Computed values

We ran HSE06@PBE on sapphire (Al2O3) and found that its calculated min. direct gap is 7.686 eV. As measured, it has a band gap of 8.8 eV (α, 300 K).
We ran revPBE on YFeO3 (No. 161) (remark: doubtful) and found that its average electron effective mass is 9.33 m0.